{"compound": "MgSe4SiTl2", "space_group": "No. 121", "system": "Bi_Se center, substituted fraction x = 1/16", "method": "PET-OMat-S+D3(BJ) (machine-learned potential)", "substitution energy [eV]": 2.35}
{"compound": "Ca2Bi2TeSe3Br2", "space_group": "Cm", "method": "PBEsol", "hole mass (harmonic mean over directions) [m_e]": 2.503, "energy of mixing from CaBiSe2Br and CaBiTe2Br in the C2/m structure [meV/atom]": -0.163}
{"compound": "Ca2LaIn9", "space_group": "P4/mmm", "system": "Sr substituting for Ca, 1 in 4", "method": "r²SCAN", "density of states within about 0.4 eV of the Fermi level [states/eV per atom]": 0.479}
{"compound": "Ti5NbZn6", "space_group": "Immm", "system": "(001) surface, 17.8 Å film", "method": "MACE-MPA-0 (machine-learned potential)", "surface energy [J/m²]": 1.58}
{"compound": "MnNi6Zn", "space_group": "No. 123", "system": "V_Ni^{0} center (site 2 of 2), 32-atom supercell, elemental reference states", "method": "PBEsol", "formation energy [eV]": 1.78}
{"compound": "Te6Zr5", "space_group": "No. 164", "system": "Br_Te center (site 3 of 3), substituted fraction x = 1/18", "method": "PBEsol", "substitution energy [eV]": 0.17}
{"compound": "Rb2Po3", "space_group": "Cc", "system": "neutral Po vacancy (site 1 of 3), 30-atom cell", "method": "HSE06", "remark": "doubtful", "theoretical widest gap near the Fermi level [eV]": 0.220}
{"compound": "Ca2AgAl7", "space_group": "P4mm", "system": "neutral Ca-on-Al antisite (site 1 of 5), 40-atom cell, from the pure elements", "method": "LDA", "remark": "doubtful: it includes the strain energy of another functional's geometry", "formation energy [eV]": 1.50}
{"compound": "S3Se5Ta2W2", "space_group": "No. 156", "method": "r2SCAN+rVV10", "density of states within about 0.4 eV of the Fermi level [states/eV per atom]": 0.328}
{"compound": "SrCuO6I", "space_group": "P312", "method": "r2SCAN0", "theoretical widest gap near the Fermi level [eV]": 3.740, "theoretical gap between filled and empty levels [eV]": 3.740, "largest spin moment on one atom [μB]": 1.079}
{"compound": "Pd2Au5Zn", "space_group": "Pbam", "system": "neutral Au-on-Pd antisite, 32-atom cell", "method": "r²SCAN", "density of states within about 0.4 eV of the Fermi level [states/eV per atom]": 0.251}
{"compound": "ordered Ta0.5Nb2.5S4", "space_group": "No. 6", "method": "PBEsol", "volume [Å³ per atom]": 18.7}